formula	system	functional	remark	macroscopic migration barrier, highest saddle on the easiest long-range path minus deepest-site energy, q = +1 [eV]
hydrogen interstitial in low-density a-InGaZnO$_{4}$ with a density of 5.53 g cm⁻³	168-atom sample no. 8	HSE06 (relaxed in HSE06)	a learned potential made the glass; the activation energy is too high, to judge by measurements	1.57